Simulation summary

Al2Mg5Ba (Immm, #71) was studied in r2SCAN, where its electronic density of states at the Fermi level N(E_F) equals 0.39 per eV per atom.
Within r2SCAN, Ga4ZnAu3La2 (P-4m2, #115) is found to have an electronic density of states at the Fermi level N(E_F) of 0.41 per eV per atom.
PtNi4Y (Cmmm, #65) was studied in r2SCAN, where its electronic density of states at the Fermi level N(E_F) equals 0.70 per eV per atom.
Within r2SCAN, In3Ag10 (P63/m, #176) is found to have an electronic density of states at the Fermi level N(E_F) of 0.29 per eV per atom.